DFT results

GW (G0W0 from PBE) predicts that B2AlN3 in I-4m2 has a theoretical E$_{g}$ (direct) of 5.109 eV. rev-vdW-DF2 predicts that CuAu-ordered Ga$_{0.5}$Al$_{0.5}$As ((110) biaxial strain, ε = -1.2%) has a theoretical E$_{g}$ (direct) of 0.886 eV.